| Crystal | Space group | Method | Formation enthalpy [eV/atom] |
|---|---|---|---|
| BaCaTi2O6 | Pmm2 | MACE-MPA-0+D3(BJ) (machine-learned potential) | -3.32 |